Computed values

GW (G0W0@r2SCAN) gives CsHO in No. 62 a calculated band-gap energy of 6.7 eV.
HSE06 gives La3NbO7 in No. 20 a calculated band-gap energy of 4.5 eV. As measured, La3NbO7 (phase not stated) has a band gap of 3.9 eV (powder).
r²SCAN gives GePt5 in No. 2 a calculated band-gap energy of 0.0 eV.
r²SCAN gives Br2Hg5O4 in No. 72 a calculated band-gap energy of 0.4 eV.
HSE06 predicts that STe in No. 19 has a calculated band-gap energy of 1.5 eV.
HSE06 gives C14H18Br2N2Pd in No. 2 a calculated band-gap energy of 3.7 eV.
r²SCAN predicts that CoRh2V in No. 123 has a calculated band-gap energy of 0.0 eV.
HSE06 predicts that Y(SH)2I in P21/m has a calculated band-gap energy of 3.1 eV.
HSE06 predicts that In2SiTe6 in No. 15 has a calculated band-gap energy of 1.2 eV.
HSE06 predicts that Mo2N in No. 59 has a calculated band-gap energy of 0.0 eV. As measured, Mo2N (phase not stated) has a band gap of 0 eV (a metal, no gap).
HSE06 gives CsLi2P in No. 59 a calculated band-gap energy of 1.6 eV.
HSE06 predicts that F6Hg3S2Zr in No. 164 has a calculated band-gap energy of 4.8 eV.